Computed values

HSE gives substitutional mercury (Hg_Ge) in diamond-cubic germanium (at the measured lattice, charge -1, spin 1/2, about Cs symmetry, nucleus: Ge with 3 Ge at 2.42 to 2.45 Å and 1 Hg at 2.51 Å, 4.1 Å from the atom with the most spin, mean of 2 alike) (remark: probably depends on the cell's size; sensitive to the k-mesh; the isotropic part lacks core polarization) an isotropic component of the germanium-73 hyperfine tensor of -5.40 MHz and a b(⁷³Ge) (hyperfine tensor with A∥ = a + 2b) of -2.45 MHz.